First-principles data

hybrid DFT (HSE06) predicts that Cu2PdO2 in Cmmm has a calculated E_g (direct) of 2.20 eV, a mass per unit volume of 5.09 g/cm³ and an energy relative to the most stable decomposition products of 113 meV/atom.

r2SCAN+rVV10 gives Sb4Te3 in R-3m a calculated bandgap energy of 0.00 eV.

the Wannier-Mott model (on r2SCAN's masses and permittivity) gives CaB2S4 in I-4 an exciton binding energy in the hydrogenic Wannier model of 0.364 eV and a Wannier-Mott exciton radius of 3.7 Å.

r2SCAN+rVV10 predicts that Os3C5O5Br7 in P1 has a mass per unit volume of 4.72 g/cm³, an energy relative to the most stable decomposition products of 8 meV/atom and a cohesive energy E_c of 5.07 eV/atom.